compound  space group  method  result
YAP (AlO3Y)  -  Boltzmann equation in r2SCAN  wave-like tunneling fraction of the lattice thermal conductivity at 600 K from the Boltzmann transport equation with r2SCAN 16.49 %; lattice thermal conductivity anisotropy ratio κ_max/κ_min at 600 K (BTE, r2SCAN) 1.22; smallest principal value of the lattice thermal conductivity tensor at 600 K from the Boltzmann transport equation with r²SCAN 4.97 W/m·K; mean phonon Γ/ω at 600 K (r2SCAN BTE) 3.41 %; average κL (r2SCAN, 600 K) 5.62 W/m·K
B4BaO7  Pnma  Boltzmann equation in r2SCAN  wave-like tunneling fraction of the lattice thermal conductivity at 600 K from the Boltzmann transport equation with r2SCAN 20.40 %; mean phonon Γ/ω at 600 K (r2SCAN BTE) 2.11 %; average κL (r2SCAN, 600 K) 5.88 W/m·K
Be3O4Sr  P-62c  Boltzmann equation in r2SCAN  wave-like tunneling fraction of the lattice thermal conductivity at 600 K from the Boltzmann transport equation with r2SCAN 14.83 %; lattice thermal conductivity anisotropy ratio κ_max/κ_min at 600 K (BTE, r2SCAN) 1.18; smallest principal value of the lattice thermal conductivity tensor at 600 K from the Boltzmann transport equation with r²SCAN 4.82 W/m·K; mean phonon Γ/ω at 600 K (r2SCAN BTE) 3.74 %; average κL (r2SCAN, 600 K) 5.4 W/m·K
CaFe2O4-type O4SrY2  -  Boltzmann equation in r2SCAN  wave-like tunneling fraction of the lattice thermal conductivity at 600 K from the Boltzmann transport equation with r2SCAN 26.45 %; lattice thermal conductivity anisotropy ratio κ_max/κ_min at 600 K (BTE, r2SCAN) 2.11; smallest principal value of the lattice thermal conductivity tensor at 600 K from the Boltzmann transport equation with r²SCAN 1.68 W/m·K; mean phonon Γ/ω at 600 K (r2SCAN BTE) 5.56 %; average κL (r2SCAN, 600 K) 2.34 W/m·K